DFT results

Compound  Space group  Case  Functional  Remark  Work function φ [eV]
FeRhPdZn  F-43m  (110) surface, 6.3 Å film  r²SCAN+rVV10  -  4.74
hexagonal TiCu2 intermetallic  P6/mmm  (10-10) surface plane, film 14.5 angstroms in thickness  mTASK  -  4.45
Sn4S5  I4/m  (001) surface, 8.3 Å film  GGA-PBEsol  -  4.63
tetragonal Zr4AuIn3 intermetallic  P4/mmm  (110) surface plane, film 4.4 angstroms in thickness  r²SCAN+D3(BJ)  -  3.97
rhombohedral zirconium titanium germanide ZrTi6Ge4 (0001)  R-3m  film 14.0 angstroms in thickness  r²SCAN  -  4.66
trigonal Ti4Mg2CN (11-20)  P-3m1  film 7.6 angstroms in thickness  SOGGA  -  3.35
BaRh2GaAs  I4mm  (100) surface, 6.3 Å film  r²SCAN+SOC  -  3.70
trigonal AuAg2In intermetallic  P-3m1  (11-20) surface plane, film 9.1 angstroms in thickness  r²SCAN+rVV10  -  4.35
orthorhombic ZrPdIn2 intermetallic  Cmcm  (001) surface plane, film 10.4 angstroms in thickness  optB88-vdW  -  4.31
tetragonal barium copper silicide BaCuSi (100)  P4/nmm  film 6.2 angstroms in thickness  HSE12+SOC  doubtful  2.19
tetragonal VAu3 intermetallic  P4/nmm  (110) surface plane, film 11.0 angstroms in thickness  r²SCAN  -  4.82
monoclinic Pd5Ag2 intermetallic  C2/c  (001) surface plane, film 10.7 angstroms in thickness  HSE  -  4.69
monoclinic Au3CuIn intermetallic  P21/c  (001) surface plane, film 12.5 angstroms in thickness  GGA-PBEsol  -  4.63
hexagonal CaMg3 intermetallic  P63/mmc  (10-11) surface plane, film 15.7 angstroms in thickness  r²SCAN  -  3.52
BaPt3  R-3m  (10-10) surface, 5.2 Å film  HSE12s  -  3.38
tetragonal CoAl3 intermetallic  P42/mnm  (100) surface plane, film 15.5 angstroms in thickness  GGA-PBEsol  -  4.27
ScAu  Pm-3m  (110) surface, 9.5 Å film  GGA-PBEsol  -  3.73
cubic ScAuZnAl intermetallic  F-43m  (110) surface plane, film 6.8 angstroms in thickness  GGA-PBEsol  -  4.15
tetragonal LaScPt2Zn intermetallic  I-4m2  (100) surface plane, film 6.1 angstroms in thickness  MS-B86bl  -  3.37
Zr6CuAs2  P-62m  (10-10) surface, 19.2 Å film  r²SCAN  -  3.66
orthorhombic MgZrCo intermetallic  Cmcm  (110) surface plane, film 12.4 angstroms in thickness  r²SCAN+rVV10  -  2.87
orthorhombic SrAg2InGa intermetallic  Imm2  (010) surface plane, film 8.9 angstroms in thickness  GGA-PBEsol  -  3.58
MgZr2Ti  P4/mmm  (110) surface, 6.4 Å film  HISS  -  3.65
trigonal Nb2Li2Se3S (11-20)  P3m1  film 3.4 angstroms in thickness  r²SCAN  doubtful  4.78
tetragonal Mg4Rh5Zn intermetallic  P4/mmm  (110) surface plane, film 8.7 angstroms in thickness  MS-PBEl  -  4.30
orthorhombic yttrium germanide YGe (100)  Pnma  film 11.8 angstroms in thickness  GGA-PBEsol  -  2.47
monoclinic Ni3AgSn3 intermetallic  Cm  (010) surface plane, film 10.2 angstroms in thickness  HSE  -  4.48
monoclinic Ca2ScCu9 intermetallic  C2/m  (100) surface plane, film 8.2 angstroms in thickness  GGA-PBEsol  -  3.34
monoclinic Ir2Co intermetallic  C2/m  (100) surface plane, film 9.3 angstroms in thickness  r²SCAN  -  4.98
trigonal BaSr intermetallic  P-3m1  (10-10) surface plane, film 11.0 angstroms in thickness  r²SCAN  -  2.38
rhombohedral vanadium gallium carbide V2GaC (11-20)  R3m  film 5.8 angstroms in thickness  r²SCAN  -  3.75
tetragonal GaInAsSb (110)  P4mm  film 10.8 angstroms in thickness  DFT-LDA  -  4.43